Simulation summary

According to DFT-r2SCAN, Cs₂K₄Zn₂O₅ (space group C2/m) has a mean Bader charge on cesium atoms of 0.78 e, a mean Bader charge on potassium atoms of 0.80 e, a mean Bader charge on zinc atoms of 1.06 e and a mean Bader charge on oxygen atoms of -1.38 e.

According to r²SCAN+U, AgCuInF6 (space group C2/c) has a mean Bader charge on silver atoms of 0.84 e, a mean Bader charge on copper atoms of 1.44 e, a mean Bader charge on indium atoms of 2.18 e and a mean Bader charge on fluorine atoms of -0.74 e.

According to r²SCAN+rVV10, Sr₂ZnZrSe₅ (space group Cmc2₁) has a mean Bader charge on strontium atoms of 1.52 e, a mean Bader charge on zinc atoms of 0.77 e, a mean Bader charge on zirconium atoms of 2.07 e and a mean Bader charge on selenium atoms of -1.18 e.

At the DFT-r2SCAN level, Na₂Al₂SnS₆ (space group C2/m) shows a mean Bader charge on sodium atoms of 0.87 e, a mean Bader charge on aluminum atoms of 2.36 e, a mean Bader charge on tin atoms of 1.74 e and a mean Bader charge on sulfur atoms of -1.37 e.

At the r²SCAN+rVV10 level, C₁₅H₁₂N₂O₄S (space group P1̄) shows a mean Bader charge on carbon atoms of 0.37 e, a mean Bader charge on hydrogen atoms of 0.12 e, a mean Bader charge on oxygen atoms of -1.15 e, a mean Bader charge on nitrogen atoms of -1.31 e and a mean Bader charge on sulfur atoms of 0.25 e.

According to DFT-r2SCAN, LaMg₂Cu (space group Cmcm) has a mean Bader charge on lanthanum atoms of 1.02 e, a mean Bader charge on magnesium atoms of 0.90 e and a mean Bader charge on copper atoms of -2.76 e.

According to DFT-r2SCAN, MgZrAs₂ (space group R3̄m) has a mean Bader charge on magnesium atoms of 1.67 e, a mean Bader charge on zirconium atoms of 1.83 e and a mean Bader charge on arsenic atoms of -1.75 e.

According to DFT-r2SCAN, Mg3NiPt2 (space group Cmmm) has a mean Bader charge on magnesium atoms of 1.60 e, a mean Bader charge on nickel atoms of -0.97 e and a mean Bader charge on platinum atoms of -1.92 e.

At the DFT-r2SCAN level, Zr₃N₂ (space group R3̄c) shows a mean Bader charge on zirconium atoms of 1.29 e and a mean Bader charge on nitrogen atoms of -1.93 e.

At the r²SCAN+U level, LiMgMoF6 (space group P-31c) shows a mean Bader charge on lithium atoms of 0.92 e, a mean Bader charge on magnesium atoms of 1.80 e, a mean Bader charge on molybdenum atoms of 2.17 e and a mean Bader charge on fluorine atoms of -0.82 e.

At the r²SCAN+rVV10 level, CsLi2I2Cl (space group Cmcm) shows a mean Bader charge on cesium atoms of 0.84 e, a mean Bader charge on lithium atoms of 0.89 e, a mean Bader charge on iodine atoms of -0.85 e and a mean Bader charge on chlorine atoms of -0.93 e.

According to DFT-r2SCAN, Sc₂ZnGa₅ (space group Pbam) has a mean Bader charge on scandium atoms of 1.40 e, a mean Bader charge on zinc atoms of -0.27 e and a mean Bader charge on gallium atoms of -0.51 e.

According to r²SCAN+rVV10, FrYS₂ (space group R3̄m) has a mean Bader charge on francium atoms of 0.79 e, a mean Bader charge on yttrium atoms of 2.04 e and a mean Bader charge on sulfur atoms of -1.42 e.

According to DFT-r2SCAN, MgTiRuRh (space group F4̄3m) has a mean Bader charge on magnesium atoms of 1.58 e, a mean Bader charge on titanium atoms of 1.46 e, a mean Bader charge on ruthenium atoms of -1.46 e and a mean Bader charge on rhodium atoms of -1.58 e.

At the r²SCAN+U level, CaMnO(AsO₄) (space group P2₁2₁2₁) shows a mean Bader charge on calcium atoms of 1.66 e, a mean Bader charge on manganese atoms of 1.85 e, a mean Bader charge on arsenic atoms of 2.80 e and a mean Bader charge on oxygen atoms of -1.26 e.

At the DFT-r2SCAN level, ScHfNiRh (space group F4̄3m) shows a mean Bader charge on scandium atoms of 1.56 e, a mean Bader charge on hafnium atoms of 1.51 e, a mean Bader charge on nickel atoms of -1.17 e and a mean Bader charge on rhodium atoms of -1.90 e.